{"formula": "trigonal HgMg7S6Te2", "sg": "P3m1", "xc": "SevenNet-0 (machine-learned potential)", "incompressibility [GPa]": 45}